{"formula": "MnRuO3(SO4)", "sg": "P-1, #2", "xc": "HSE06+D3", "calculated band gap [eV]": 1.2}